Cu at the Σ9 (114)[1-10] symmetric tilt grain boundary in bcc W, substituting for W, 4.69 solute atoms per nm²
functional: r2SCAN
shortest Cu–W interatomic distance: 2.49 Å
q_Bader(Cu solute): -0.57 e
expansion normal to the boundary relative to the clean boundary: -0.36 Å